- V2CuGa [Ama2]: MACE-MPA-0 (machine-learned potential) shear modulus (Hill average) 36.36 GPa, Young's modulus (Hill average) 99.03 GPa, Poisson's ratio (Hill average) 0.362, longitudinal speed of sound in a polycrystal 4.798 km/s, transverse speed of sound in a polycrystal 2.232 km/s, elastic Debye temperature 315.2 K
- CaMgCd2Al2 [P-3m1]: SevenNet-0 (machine-learned potential) shear modulus (Hill average) 16.99 GPa, Young's modulus (Hill average) 45.52 GPa, elastic constant C11 91.76 GPa, elastic constant C12 49.16 GPa, elastic constant C13 31.35 GPa, elastic constant C33 49.70 GPa
- CoTeBr [P2_1/m], at the lattice parameters of CoTeI: vdW-DF2 shear modulus (Hill average) 10.84 GPa, Young's modulus (Hill average) 26.65 GPa, Poisson's ratio (Hill average) 0.229
- PdAl2 [Fm-3m]: PET-OMat-S (machine-learned potential) shear modulus (Hill average) 21.46 GPa, Young's modulus (Hill average) 60.40 GPa, elastic constant C11 130.2 GPa, elastic constant C12 97.19 GPa, elastic constant C44 25.58 GPa, Poisson's ratio (Hill average) 0.407
- Ni2CuPb [Pmmn]: PET-OMat-S (machine-learned potential) shear modulus (Hill average) 32.82 GPa, Young's modulus (Hill average) 88.42 GPa, Poisson's ratio (Hill average) 0.347, longitudinal speed of sound in a polycrystal 3.530 km/s, transverse speed of sound in a polycrystal 1.708 km/s, elastic Debye temperature 235.3 K
- Pt3AgRh4 [P2/m]: PET-OMat-S (machine-learned potential) shear modulus (Hill average) 86.85 GPa, Young's modulus (Hill average) 229.5 GPa, Poisson's ratio (Hill average) 0.321, longitudinal speed of sound in a polycrystal 4.649 km/s, transverse speed of sound in a polycrystal 2.387 km/s, elastic Debye temperature 322.4 K
- Ti5WPt4 [P4/mmm]: MACE-MPA-0 (machine-learned potential) shear modulus (Hill average) 50.18 GPa, Young's modulus (Hill average) 137.7 GPa, elastic constant C11 224.8 GPa, elastic constant C12 182.9 GPa, elastic constant C13 138.8 GPa, elastic constant C33 249.0 GPa
- ScZnBi [I4/mmm]: PET-MAD-S 1.6 (machine-learned potential) shear modulus (Hill average) 36.10 GPa, Young's modulus (Hill average) 90.02 GPa, elastic constant C11 91.40 GPa, elastic constant C12 24.01 GPa, elastic constant C13 43.11 GPa, elastic constant C33 158.4 GPa
- C7H6IN3O4S2 [P1]: rVV10 shear modulus (Hill average) 9.55 GPa, Young's modulus (Hill average) 24.83 GPa, Poisson's ratio (Hill average) 0.300
- Ir4Fe [R-3m]: MACE-MPA-0 (machine-learned potential) shear modulus (Hill average) 174.9 GPa, Young's modulus (Hill average) 448.6 GPa, elastic constant C11 645.1 GPa, elastic constant C12 243.8 GPa, elastic constant C13 192.4 GPa, elastic constant C33 560.0 GPa
- Ir5CoAl4 [P4/mmm]: PET-OMat-S (machine-learned potential) shear modulus (Hill average) 110.6 GPa, Young's modulus (Hill average) 285.9 GPa, elastic constant C11 357.3 GPa, elastic constant C12 155.3 GPa, elastic constant C13 182.5 GPa, elastic constant C33 311.3 GPa
- Ag12Ga3Au [Fmm2]: PET-MAD-S 1.6 (machine-learned potential) shear modulus (Hill average) 25.64 GPa, Young's modulus (Hill average) 69.91 GPa, Poisson's ratio (Hill average) 0.363, longitudinal speed of sound in a polycrystal 3.396 km/s, transverse speed of sound in a polycrystal 1.574 km/s, elastic Debye temperature 205.1 K
- Ir2Co2RhAl5 [C2/m]: PET-OMat-S (machine-learned potential) shear modulus (Hill average) 89.07 GPa, Young's modulus (Hill average) 231.9 GPa, Poisson's ratio (Hill average) 0.302, longitudinal speed of sound in a polycrystal 5.747 km/s, transverse speed of sound in a polycrystal 3.061 km/s, elastic Debye temperature 433.8 K
- ZrNiCuIn [F-43m]: PET-OMat-S (machine-learned potential) shear modulus (Hill average) 49.11 GPa, Young's modulus (Hill average) 130.4 GPa, elastic constant C11 165.7 GPa, elastic constant C12 105.9 GPa, elastic constant C44 68.48 GPa, Poisson's ratio (Hill average) 0.327
- Y2ScAlN4 [Pmmm]: PET-MAD-S 1.6 (machine-learned potential) shear modulus (Hill average) 123.4 GPa, Young's modulus (Hill average) 299.2 GPa, Poisson's ratio (Hill average) 0.212, longitudinal speed of sound in a polycrystal 8.178 km/s, transverse speed of sound in a polycrystal 4.943 km/s, elastic Debye temperature 699.7 K
- CsVCl6 [F-43m]: SevenNet-0 (machine-learned potential) shear modulus (Hill average) 2.56 GPa, Young's modulus (Hill average) 7.00 GPa, energy relative to the R-3m structure -29.99 meV/atom, Poisson's ratio (Hill average) 0.368, longitudinal speed of sound in a polycrystal 2.253 km/s, transverse speed of sound in a polycrystal 1.031 km/s
- Sc2Ru3Co [R-3m]: PET-OMat-S (machine-learned potential) shear modulus (Hill average) 54.52 GPa, Young's modulus (Hill average) 148.2 GPa, elastic constant C11 261.2 GPa, elastic constant C12 160.7 GPa, elastic constant C13 115.1 GPa, elastic constant C33 282.1 GPa
- Mg2HgCdTe4 [P3m1]: SevenNet-0 (machine-learned potential) shear modulus (Hill average) 10.97 GPa, Young's modulus (Hill average) 29.92 GPa, elastic constant C11 51.93 GPa, elastic constant C12 30.99 GPa, elastic constant C13 26.18 GPa, elastic constant C33 57.37 GPa
- Rb4ZnCdSiSn [Cm]: MACE-MPA-0 (machine-learned potential) shear modulus (Hill average) 4.35 GPa, Young's modulus (Hill average) 11.66 GPa, Poisson's ratio (Hill average) 0.339, longitudinal speed of sound in a polycrystal 2.234 km/s, transverse speed of sound in a polycrystal 1.103 km/s, elastic Debye temperature 109.0 K
- gallium(II) selenide [Fm-3m]: PET-MAD-S 1.6 (machine-learned potential) shear modulus (Hill average) 26.51 GPa, Young's modulus (Hill average) 69.86 GPa, elastic constant C11 98.71 GPa, elastic constant C12 46.56 GPa, elastic constant C44 26.80 GPa, Poisson's ratio (Hill average) 0.318
- CdMnSSe [Pmm2]: SevenNet-l3i5 (machine-learned potential) shear modulus (Hill average) 12.42 GPa, Young's modulus (Hill average) 34.30 GPa, Poisson's ratio (Hill average) 0.381, longitudinal speed of sound in a polycrystal 3.810 km/s, transverse speed of sound in a polycrystal 1.672 km/s, elastic Debye temperature 189.7 K
- LiP3O8 [C2/m]: SevenNet-0 (machine-learned potential) shear modulus (Hill average) 23.27 GPa, Young's modulus (Hill average) 59.63 GPa, Poisson's ratio (Hill average) 0.281, longitudinal speed of sound in a polycrystal 5.360 km/s, transverse speed of sound in a polycrystal 2.958 km/s, elastic Debye temperature 430.4 K
- RhBi2 [C2/m]: SevenNet-l3i5 (machine-learned potential) shear modulus (Hill average) 11.31 GPa, Young's modulus (Hill average) 31.32 GPa, Poisson's ratio (Hill average) 0.384, longitudinal speed of sound in a polycrystal 2.320 km/s, transverse speed of sound in a polycrystal 1.006 km/s, elastic Debye temperature 114.5 K
- Ga2Al4P5As [P3m1]: PET-OMAD-S (machine-learned potential) shear modulus (Hill average) 42.63 GPa, Young's modulus (Hill average) 108.3 GPa, elastic constant C11 143.9 GPa, elastic constant C12 50.53 GPa, elastic constant C13 41.41 GPa, elastic constant C33 153.6 GPa